DFT results

| compound | symmetry | theory | result |
|---|---|---|---|
| ScCu₂Zn₂Ga₂ | C2/m, No. 12 | r2SCAN | field gradient Vzz (Sc) -1.94 ×10²¹ V/m²; field gradient's asymmetry (Sc) 0.85; quadrupole coupling size (Sc) 10.3 MHz; highest NQR line (Sc) 2.04 MHz; field gradient Vzz (Cu) -1.28 ×10²¹ V/m²; field gradient's asymmetry (Cu) 0.68 |
| YSc2Cu9 | R-3m | r2SCAN | field gradient Vzz (Y) 5.83 ×10²¹ V/m²; field gradient's asymmetry (Y) 0.00 |
| Hf₃MoAl₈ | R3m, No. 160 | r2SCAN | field gradient Vzz (Mo) -0.76 ×10²¹ V/m²; field gradient's asymmetry (Mo) 0.00; quadrupole coupling size (Mo) 0.404 MHz; highest NQR line (Mo) 0.121 MHz |
| K2B6H6 | Fm-3m | r2SCAN | field gradient Vzz (K) 0.00 ×10²¹ V/m²; field gradient Vzz (B) -0.55 ×10²¹ V/m²; field gradient's asymmetry (B) 0.00; quadrupole coupling size (B) 0.542 MHz; highest NQR line (B) 0.271 MHz; field gradient Vzz (H) 1.94 ×10²¹ V/m² |
| CaMgCu₂Si₂ | P3̄m1, No. 164 | r2SCAN | field gradient Vzz (Ca) -0.29 ×10²¹ V/m²; field gradient's asymmetry (Ca) 0.00; quadrupole coupling size (Ca) 0.285 MHz; highest NQR line (Ca) 0.061 MHz; field gradient Vzz (Mg) 0.45 ×10²¹ V/m²; field gradient's asymmetry (Mg) 0.00 |
| La₂NiBi₄ | P4̄m2, No. 115 | r²SCAN+rVV10 | field gradient Vzz (La) -1.42 ×10²¹ V/m²; field gradient's asymmetry (La) 0.17; quadrupole coupling size (La) 7.08 MHz; highest NQR line (La) 1.51 MHz; field gradient Vzz (Ni) 0.73 ×10²¹ V/m²; field gradient's asymmetry (Ni) 0.00 |
| CrTiO4 | P2/c | r²SCAN+U | field gradient Vzz (Cr) -6.78 ×10²¹ V/m²; field gradient's asymmetry (Cr) 0.30; quadrupole coupling size (Cr) 24.6 MHz; highest NQR line (Cr) 12.5 MHz; field gradient Vzz (Ti) 2.88 ×10²¹ V/m²; field gradient's asymmetry (Ti) 0.71 |
| K₂La₂US₆ | C2/m, No. 12 | r²SCAN+rVV10 | field gradient Vzz (K) -1.20 ×10²¹ V/m²; field gradient's asymmetry (K) 0.09; quadrupole coupling size (K) 1.74 MHz; highest NQR line (K) 0.873 MHz; field gradient Vzz (La) 8.22 ×10²¹ V/m²; field gradient's asymmetry (La) 0.03 |